Calculated properties

An O atom (bonded to 4 Zn; 2.80 Å from the defect) at interstitial H (charge +1; as a hydroxyl; nearest metals Zn at 2.3 Å, Zn at 2.5 Å, Zn at 2.5 Å, Zn at 2.5 Å and In at 2.6 Å) in amorphous In-Zn oxide (In:Zn = 1:3) was studied in LAK on r2SCAN geometries (remark: such values missed their lab check; a learned potential made the glass), where its quadrupole coupling C_Q of ¹⁷O equals 1.67 MHz.

Within r²SCAN, an O atom (of a hydroxyl; neighbours In at 2.18 Å (which has 6 O), In at 2.19 Å (6 O); H at 0.967 Å; 0.97 Å from the defect) at an O vacancy holding two H (charge +2; as one H on metal and a hydroxyl; the missing O was bonded to 1 Ga and 2 Zn; nearest metals Ga at 1.9 Å, Zn at 2.0 Å, Zn at 2.5 Å, Ga at 3.3 Å and Zn at 3.4 Å) in a-InGaZnO (In:Ga:Zn = 1:1:2) (remark: such values missed their lab check; a learned potential made the glass) is found to have a quadrupole coupling C_Q of ¹⁷O of -6.79 MHz and a field-gradient asymmetry η of 0.69.

An O atom (bonded to 3 Zn at 1.84 to 1.93 Å) in amorphous In-Ga-Zn oxide (In:Ga:Zn = 1:3:6) (defect-free, quenched sample 8) was studied in r2SCAN with semicore states (remark: such values missed their lab check; a learned potential made the glass), where its quadrupole coupling C_Q of ¹⁷O equals 3.50 MHz.

Within LAK on r2SCAN geometries, an O atom (bonded to 4 Ga; 2.53 Å from the defect) at an O vacancy (charge +2; the missing O was bonded to 3 Ga; nearest metals Ga at 1.4 Å, Ga at 2.0 Å, Ga at 2.3 Å, Ga at 2.7 Å and Ga at 3.3 Å) in Ga2O3 in the amorphous state (remark: such values missed their lab check; a learned potential made the glass; the sign means little, as η is near 1) is found to have a quadrupole coupling C_Q of ¹⁷O of -3.53 MHz.

Within LAK on r2SCAN geometries, an O atom (bonded to 1 In and 3 Zn; 3.19 Å from the defect) at an O vacancy (charge 0; the missing O was bonded to 1 In and 2 Zn; nearest metals Zn at 1.4 Å, Zn at 1.7 Å, In at 1.9 Å, Zn at 3.4 Å and Zn at 3.5 Å) in amorphous In-Zn oxide (In:Zn = 1:1) (remark: such values missed their lab check; a learned potential made the glass) is found to have a quadrupole coupling C_Q of ¹⁷O of -2.66 MHz.

An O atom (bonded to 2 In and 1 Ga; 3.78 Å from the defect) at an O vacancy (charge +2; the missing O was bonded to 3 In and 1 Ga; nearest metals In at 2.3 Å, Ga at 2.4 Å, In at 2.6 Å, In at 2.8 Å and In at 3.8 Å) in indium gallium oxide (amorphous, 1 In per 1 Ga) was studied in HSE06 on r2SCAN geometries (remark: such values missed their lab check; a learned potential made the glass), where its quadrupole coupling C_Q of ¹⁷O equals 5.54 MHz.

Within LAK on r2SCAN geometries, an O atom (bonded to 1 In and 3 Zn at 1.93 to 2.23 Å) in indium zinc oxide (amorphous, 1 In per 5 Zn) (undefected host, quenched structure no. 6) (remark: such values missed their lab check; a learned potential made the glass) is found to have a quadrupole coupling C_Q of ¹⁷O of -1.77 MHz.

An O atom (bonded to 4 In; 3.53 Å from the defect) at interstitial H (charge +1; as a hydroxyl; nearest metals Zn at 2.4 Å, In at 2.7 Å, In at 2.8 Å, In at 3.0 Å and In at 3.5 Å) in amorphous In-Zn oxide (In:Zn = 5:1) was studied in HSE06 on r2SCAN geometries (remark: such values missed their lab check; a learned potential made the glass), where its quadrupole coupling C_Q of ¹⁷O equals 3.64 MHz.

Within r2SCAN with semicore states, an O atom (bonded to 3 Ga and 2 Zn at 1.90 to 2.48 Å) in a-InGaZnO (In:Ga:Zn = 1:4:1) (undefected host, quenched structure no. 4) (remark: such values missed their lab check; a learned potential made the glass) is found to have a quadrupole coupling C_Q of ¹⁷O of 3.06 MHz.

An O atom (bonded to 1 In and 2 Ga; 2.77 Å from the defect) at an O vacancy (charge +2; the missing O was bonded to 3 In and 1 Ga; nearest metals In at 2.4 Å, Ga at 2.5 Å, In at 2.5 Å, In at 2.6 Å and Ga at 3.3 Å) in indium gallium oxide (amorphous, 2 In per 1 Ga) was studied in LAK on r2SCAN geometries (remark: such values missed their lab check; a learned potential made the glass; includes a lasting rearrangement of the glass), where its quadrupole coupling C_Q of ¹⁷O equals 5.03 MHz.

An O atom (bonded to 3 In and 1 Zn at 1.96 to 2.44 Å) in amorphous In-Zn oxide (In:Zn = 2:1) (defect-free, quenched sample 3) was studied in LAK on r2SCAN geometries (remark: such values missed their lab check; a learned potential made the glass; the sign means little, as η is near 1), where its quadrupole coupling C_Q of ¹⁷O equals -3.00 MHz.

An O atom (bonded to 2 In and 2 Zn; 2.64 Å from the defect) at an O vacancy (charge +2; the missing O was bonded to 1 In and 3 Zn; nearest metals Zn at 2.2 Å, In at 2.3 Å, Zn at 2.3 Å, Zn at 2.9 Å and Zn at 3.7 Å) in a-InGaZnO (In:Ga:Zn = 5:1:6) was studied in r²SCAN (remark: such values missed their lab check; a learned potential made the glass; includes a lasting rearrangement of the glass), where its quadrupole coupling C_Q of ¹⁷O equals 2.83 MHz and its field-gradient asymmetry η equals 0.36.

An O atom (bonded to 1 Ga and 2 Zn at 1.86 to 2.06 Å) in gallium zinc oxide (amorphous, 2 Ga per 1 Zn) (undefected host, quenched structure no. 7) was studied in LAK on r2SCAN geometries (remark: such values missed their lab check; a learned potential made the glass), where its quadrupole coupling C_Q of ¹⁷O equals 3.56 MHz.

An O atom (bonded to 3 Zn; 3.28 Å from the defect) at interstitial H (charge +1; as a hydroxyl; nearest metals Ga at 2.4 Å, Zn at 2.4 Å, Zn at 2.5 Å, Ga at 2.6 Å and Zn at 2.7 Å) in gallium zinc oxide (amorphous, 1 Ga per 5 Zn) was studied in r²SCAN (remark: such values missed their lab check; a learned potential made the glass), where its quadrupole coupling C_Q of ¹⁷O equals 3.44 MHz and its field-gradient asymmetry η equals 0.09.

An O atom (bonded to 2 Ga and 1 Zn at 1.82 to 2.02 Å) in amorphous Ga-Zn oxide (Ga:Zn = 5:1) (defect-free, quenched sample 5) was studied in r2SCAN with semicore states (remark: such values missed their lab check; a learned potential made the glass), where its quadrupole coupling C_Q of ¹⁷O equals 3.61 MHz.

An O atom (bonded to 3 In; to 4 In without the defect; 3.58 Å from the defect) at an O vacancy with one H 3.8 Å away (charge -1; as H on metal; the missing O was bonded to 3 In; the metals nearest to the vacant site are In at 1.8 Å, In at 1.9 Å, In at 2.2 Å, In at 3.5 Å and In at 3.5 Å) in In2O3 in the amorphous state was studied in LAK on r2SCAN geometries (remark: such values missed their lab check; a learned potential made the glass; it may ionize in a larger cell; metals trap two of the electrons, and in HSE06 such forms are almost never as stable as charge +1), where its quadrupole coupling C_Q of ¹⁷O equals 3.34 MHz.

An O atom (bonded to 1 In, 1 Ga and 1 Zn; 3.19 Å from the defect) at an O vacancy holding two H (charge +2; as one H on metal and a hydroxyl; the missing O was bonded to 1 In, 1 Ga and 1 Zn; nearest metals Ga at 1.7 Å, In at 2.3 Å, Zn at 2.4 Å, In at 3.3 Å and Zn at 3.4 Å) in amorphous In-Ga-Zn oxide (In:Ga:Zn = 2:1:2) was studied in r²SCAN (remark: such values missed their lab check; a learned potential made the glass), where its quadrupole coupling C_Q of ¹⁷O equals 5.42 MHz and its field-gradient asymmetry η equals 0.53.

Within HSE06 on r2SCAN geometries, an O atom (bonded to 1 Ga and 2 Zn; 2.58 Å from the defect) at interstitial H (charge -1; as H on metal; nearest metals Zn at 1.6 Å, Zn at 1.7 Å, Zn at 2.3 Å, Zn at 2.5 Å and Ga at 2.9 Å) in gallium zinc oxide (amorphous, 1 Ga per 2 Zn) (remark: such values missed their lab check; a learned potential made the glass; usually not the lowest form at this charge) is found to have a quadrupole coupling C_Q of ¹⁷O of 4.43 MHz.

Within r2SCAN with semicore states, an O atom (bonded to 2 In and 2 Ga at 1.90 to 2.28 Å) in indium gallium oxide (amorphous, 1 In per 2 Ga) (undefected host, quenched structure no. 6) (remark: such values missed their lab check; a learned potential made the glass; the sign means little, as η is near 1) is found to have a quadrupole coupling C_Q of ¹⁷O of -1.81 MHz.

An O atom (bonded to 2 Ga and 1 Zn; 2.83 Å from the defect) at an O vacancy holding two H (charge +2; as one H on metal and a hydroxyl; the missing O was bonded to 1 Ga and 3 Zn; nearest metals Zn at 1.8 Å, Zn at 1.9 Å, Ga at 2.2 Å, Zn at 2.9 Å and Ga at 3.3 Å) in a-InGaZnO (In:Ga:Zn = 1:3:2) was studied in r²SCAN (remark: such values missed their lab check; a learned potential made the glass), where its quadrupole coupling C_Q of ¹⁷O equals 5.67 MHz and its field-gradient asymmetry η equals 0.58.

An O atom (bonded to 2 In and 1 Ga; 3.05 Å from the defect) at an O vacancy (charge 0; the missing O was bonded to 3 In and 1 Ga; nearest metals In at 1.9 Å, In at 2.1 Å, In at 2.4 Å, Ga at 2.4 Å and Ga at 3.7 Å) in amorphous In-Ga-Zn oxide (In:Ga:Zn = 3:2:1) was studied in LAK on r2SCAN geometries (remark: such values missed their lab check; a learned potential made the glass; it may ionize in a larger cell), where its quadrupole coupling C_Q of ¹⁷O equals 4.66 MHz.

An O atom (bonded to 2 In and 2 Zn; 3.87 Å from the defect) at interstitial H (charge +1; as a hydroxyl; nearest metals In at 2.4 Å, In at 2.4 Å, Ga at 2.4 Å, Zn at 2.6 Å and Zn at 3.2 Å) in amorphous In-Ga-Zn oxide (In:Ga:Zn = 3:1:2) was studied in HSE06 on r2SCAN geometries (remark: such values missed their lab check; a learned potential made the glass; the sign means little, as η is near 1), where its quadrupole coupling C_Q of ¹⁷O equals 2.10 MHz.

Within HSE06 on r2SCAN geometries, an O atom (neighbours In at 2.03 Å (which has 5 O), In at 2.03 Å (6 O), In at 2.12 Å (5 O); 3.04 Å from the defect) at interstitial H (charge -1; as H on metal; nearest metals In at 1.7 Å, Zn at 2.2 Å, Ga at 3.0 Å, In at 3.1 Å and In at 3.5 Å) in a-InGaZnO (In:Ga:Zn = 10:1:1) (remark: such values missed their lab check; a learned potential made the glass; usually not the lowest form at this charge; includes a lasting rearrangement of the glass) is found to have a quadrupole coupling C_Q of ¹⁷O of 5.20 MHz and a field-gradient asymmetry η of 0.22.

Within LAK on r2SCAN geometries, an O atom (bonded to 1 In, 1 Ga and 1 Zn at 1.84 to 2.18 Å) in a-InGaZnO (In:Ga:Zn = 2:1:3) (undefected host, quenched structure no. 7) (remark: such values missed their lab check; a learned potential made the glass) is found to have a quadrupole coupling C_Q of ¹⁷O of -4.00 MHz.